## KNa$_3$Mg$_4$Sb$_4$ [I4mm, #107]
LAK results
remark: doubtful: it includes the strain energy of another functional's geometry
enthalpy of mixing ΔH$_{mix}$ from the P4/nmm end members NaMgSb and KMgSb: 12.48 meV per atom